Calculated properties

Compound; Symmetry; Theory; Incompressibility [GPa]
Zr-Co-Cu compound ZrCo₄Cu; F-43m, No. 216; SevenNet-l3i5 (machine-learned potential); 158
Zr2Pt3In2; R-3m; SevenNet-l3i5 (machine-learned potential); 120
Cu2GaAl3; P-4m2; GGA-PBEsol; 103
Zn5SeTe4; I-4; GGA-PBEsol; 53